[r²SCAN+SOC] Ag5Cu3 (P4/mmm, tetragonal): density of states within about 0.4 eV of the Fermi energy = 0.282 states/eV per atom
[vdW-DF3-opt1] Sc2Ir2O7 (Fd-3m): density of states within about 0.4 eV of the Fermi energy = 0.508 states/eV per atom
[HSE06] Ti3AlC (C2/m), Au substituting for Ti, 1 in 21: density of states within about 0.4 eV of the Fermi energy = 0.450 states/eV per atom
[PBEsol] Rh3Sc2Y (P4/mmm, tetragonal), neutral rhodium vacancy (V_{Rh}) (13-fold site), 24-atom cell: density of states within about 0.4 eV of the Fermi energy = 0.522 states/eV per atom
[r²SCAN+rVV10+SOC] Pt7Sc3Si4 (P-1, triclinic), zirconium-for-scandium substitution (Zr_{Sc}) (16-fold site), 1 in 6: density of states within about 0.4 eV of the Fermi energy = 0.470 states/eV per atom
[PBEsol] EuCuSb (P63/mmc) (remark: doubtful: the average over energy may be far from the value at the Fermi level itself, and can even change the other way): density of states within about 0.4 eV of the Fermi energy = 2.431 states/eV per atom, spin polarization near E_F = 95.71 %
[HISS] BaMg2PtAu (I4mm), neutral Pt-on-Au antisite, 25-atom cell: density of states within about 0.4 eV of the Fermi energy = 0.335 states/eV per atom
[v2-sregTM] HfNb2Si2Zr (I4mm, tetragonal): density of states within about 0.4 eV of the Fermi energy = 0.494 states/eV per atom
[HSE06] AlSc2Si2 (Immm, orthorhombic), neutral aluminum vacancy (V_{Al}), 40-atom cell: density of states within about 0.4 eV of the Fermi energy = 0.391 states/eV per atom
[r2SCAN] PdPt6Sn (P4/mmm, tetragonal), silicon-for-tin substitution (Si_{Sn}), 1 in 4: density of states within about 0.4 eV of the Fermi energy = 0.924 states/eV per atom
[r2SCAN] Ni7V (Fm-3m, cubic), tungsten-for-vanadium substitution (W_{V}), 1 in 4 (remark: doubtful): density of states within about 0.4 eV of the Fermi energy = 1.067 states/eV per atom, spin polarization near E_F = -57.14 %, total spin moment per cell = 8.63 μ_B, largest local magnetic moment (spin contribution) = 0.969 μ_B
[MS0] In2AlSb3 (Cmc21): density of states within about 0.4 eV of the Fermi energy = 0.344 states/eV per atom
[LDA] CCrNW (P3m1, trigonal): density of states within about 0.4 eV of the Fermi energy = 0.518 states/eV per atom
[rVV10] Pt5Se6Te4 (P-3m1, trigonal): density of states within about 0.4 eV of the Fermi energy = 0.384 states/eV per atom
[r2SCAN] Re8Sc3U (P3m1, trigonal), neutral rhenium antisite on the scandium site (Re_{Sc}) (next to 12 Re, 1 Sc and 3 U), 36-atom cell: density of states within about 0.4 eV of the Fermi energy = 0.864 states/eV per atom, spin polarization near E_F = 6.20 %, total spin moment per cell = 5.189 μ_B, largest local magnetic moment (spin contribution) = 1.648 μ_B
[PBEsol] shandite-type Co3Se2Sn2, neutral cobalt vacancy (V_{Co}), 28-atom cell: density of states within about 0.4 eV of the Fermi energy = 0.647 states/eV per atom, largest local magnetic moment (spin contribution) = 0.000 μ_B
[HISS] CGa2Ti6 (P4/mmm, tetragonal), tungsten-for-titanium substitution (W_{Ti}) (12-fold site), 1 in 24: density of states within about 0.4 eV of the Fermi energy = 0.575 states/eV per atom
[PBEsol] C7GeSi8 (Amm2, orthorhombic), nitrogen-for-carbon substitution (N_{C}) (site 1 of 4), 1 in 14: density of states within about 0.4 eV of the Fermi energy = 0.073 states/eV per atom
[r²SCAN+rVV10] Cu2InS2Se (Cc, monoclinic), arsenic-for-selenium substitution (As_{Se}), 1 in 6: density of states within about 0.4 eV of the Fermi energy = 0.459 states/eV per atom
[optB88-vdW] TiHf2NbO8 (Pmm2): density of states within about 0.4 eV of the Fermi energy = 0.161 states/eV per atom
[LDA] LaHg2Tl (Fm-3m): density of states within about 0.4 eV of the Fermi energy = 0.429 states/eV per atom
[BEEF-vdW] CaLaGaSi (Amm2), Sn substituting for Si, 1 in 7: density of states within about 0.4 eV of the Fermi energy = 0.565 states/eV per atom
[PBEsol] CN4Y5 (R-3m, rhombohedral), neutral yttrium vacancy (V_{Y}) (site 2 of 3), 30-atom cell: density of states within about 0.4 eV of the Fermi energy = 0.380 states/eV per atom
[MS-PBEl] GaIrZr4 (I422, tetragonal), neutral gallium vacancy (V_{Ga}), 24-atom cell: density of states within about 0.4 eV of the Fermi energy = 1.125 states/eV per atom
[r2SCAN] Ba4IrSr5 (I4/mmm, tetragonal): density of states within about 0.4 eV of the Fermi energy = 1.074 states/eV per atom
[LDA] h-Al2Ti, platinum-for-aluminum substitution (Pt_{Al}) (site 1 of 3), 1 in 24: density of states within about 0.4 eV of the Fermi energy = 0.510 states/eV per atom
[r²SCAN+rVV10] AgCu5 (Cmmm, orthorhombic), palladium-for-copper substitution (Pd_{Cu}) (site 2 of 3), 1 in 30: density of states within about 0.4 eV of the Fermi energy = 0.282 states/eV per atom
[r2SCAN] Co2Ga3Sr (Cmcm, orthorhombic): density of states within about 0.4 eV of the Fermi energy = 0.690 states/eV per atom
[SOGGA] NbSi6Ti5 (Immm, orthorhombic), neutral titanium vacancy (V_{Ti}) (site 2 of 3), 24-atom cell (remark: doubtful: the average over energy may be far from the value at the Fermi level itself, and can even change the other way): density of states within about 0.4 eV of the Fermi energy = 0.623 states/eV per atom
[TPSS] Ag2Au3Sn (C2): density of states within about 0.4 eV of the Fermi energy = 0.293 states/eV per atom, energy of mixing ΔE_mix (reference states: Ag5Sn and Au5Sn, both in space group C2/m) = -34.59 meV per atom
[r2SCAN] As2CoLaNi (Cmme, orthorhombic), gallium-for-arsenic substitution (Ga_{As}) (4-fold site), 1 in 12: density of states within about 0.4 eV of the Fermi energy = 0.649 states/eV per atom
[r2SCAN] CsCl-type AgLa (Pm-3m, cubic), indium-for-silver substitution (In_{Ag}), 1 in 16: density of states within about 0.4 eV of the Fermi energy = 0.983 states/eV per atom